Calculated properties

tetragonal GeSi5N8 (I-4) by GGA-PBEsol => calculated width of the largest electronic gap close to EF 3.386 eV, calculated HOMO-LUMO gap 3.386 eV
HfTiO4 (C2/m), (001) surface, 12.9 Å film by MACE-MPA-0 (machine-learned potential) => specific surface energy 0.41 J m-2
ilmenite-type ZnGeO3 (R-3), (11-20) facet, slab thickness = 10.0 Å by r2SCAN+D3(BJ) (remark: doubtful: the cells may differ in a second way, such as a distortion that only some of them made, so their differences needn't come from the stated change) => specific surface energy 1.63 J m-2
cubic La4Mg3Zn (Im-3m) by GGA-PBEsol => D(E) averaged from about 0.4 eV below to about 0.4 eV above EF 0.964 states/eV per atom
triclinic MoReS2Se2 (P1), point defect Mo_i^{0}, pure-element reservoirs, 24-atom supercell by rev-vdW-DF2 (remark: doubtful: it includes the strain energy of another functional's geometry) => defect formation energy 2.62 eV
Zn2Ga3AlO8 (R-3m), neutral O vacancy (next to 1 Al, 2 Ga and 1 Zn), 28-atom cell, from the pure elements by GGA-PBEsol => defect formation energy 5.20 eV
L10 PdPt (P4/mmm), neutral Pt vacancy, 32-atom cell by GGA-PBE (remark: doubtful) => D(E) averaged from about 0.4 eV below to about 0.4 eV above EF 1.571 states/eV per atom
monoclinic SnGe7C4 (Cm), point defect Ga_C (site 2 of 4), 25% Ga doping by GGA-PBEsol => D(E) averaged from about 0.4 eV below to about 0.4 eV above EF 0.178 states/eV per atom